Benchmark for TbCoGa5 (P4/mmm)

Lattice constant a: calculated: DFT (PBE) 4.236 Å | measured: 4.217 Å (HoCoGa5 type)
Lattice constant c: calculated: DFT (PBE) 6.8 Å | measured: 6.809 Å (HoCoGa5 type)